Computed values

* Ga2AlN2P (Cm), Zn substituting for Ga (site 2 of 4), 1 in 8: LDA calculated gap between filled and empty levels 0.000 eV
* tetragonal Y$_{4}$Sc$_{2}$In$_{2}$SN$_{7}$ (I4mm, no. 107), intermediate defect pair: PBEsol calculated gap between filled and empty levels 0.000 eV
* beta-MoSi$_{2}$ (P6$_{2}$22, no. 180): revPBE calculated gap between filled and empty levels 0.059 eV
* rhombohedral Ta$_{2}$NbN$_{3}$ (R32, no. 155), neutral N vacancy (VN), 24-atom simulation cell: r²SCAN calculated gap between filled and empty levels 0.000 eV